Crystal; System; Method; Result
second transition state in the aqueous cleavage of the Si-O bond of Si(NHSiH3)2(OH)-OSiH3 (a cluster model of silicon oxynitride) by F⁻; "3 further explicit waters, etchant at 1 mol/L, associative path; at this point: Si-O breaks"; ωB97M-V/SMD//B3LYP-D4; "Si-O Wiberg bond order (bond to the leaving group) 0.12; intrinsic atomic orbital charge on the central Si 1.86 e; intrinsic atomic orbital charge on the leaving O -1.04 e"
the second intermediate in the aqueous cleavage of the Si-O bond of SiF3-OB(OH)2 (a cluster model of borosilicate glass) by H3PO4; "3 further explicit waters, etchant at 1 mol/L, associative path; at this point: adduct"; ωB97M-V/SMD//B3LYP-D4; "Si-O Wiberg bond order (bond to the leaving group) 0.53; intrinsic atomic orbital charge on the central Si 1.96 e; intrinsic atomic orbital charge on the leaving O -0.85 e"
first intermediate in the aqueous cleavage of the Si-O bond of Si(OSiH3)2Cl-OSiH3 (a cluster model of SiO2) by water; "3 further explicit waters, in pure water, associative path; at this point: adduct"; ωB97M-V/SMD//B3LYP-D4; "Si-O Wiberg bond order (bond to the leaving group) 0.73; intrinsic atomic orbital charge on the central Si 1.80 e; intrinsic atomic orbital charge on the leaving O -1.01 e"
first transition state in the aqueous cleavage of the Si-O bond of Si(OH)3-OH by two HF; "3 further explicit waters, etchant at 1 mol/L, its parts already together, associative path; at this point: Si-F forms and H transfer"; ωB97M-V/SMD//B3LYP-D4; "Si-O Wiberg bond order (bond to the leaving group) 0.75; intrinsic atomic orbital charge on the central Si 1.91 e; intrinsic atomic orbital charge on the leaving O -0.91 e; Si-F Wiberg bond order (forming bond) 0.23"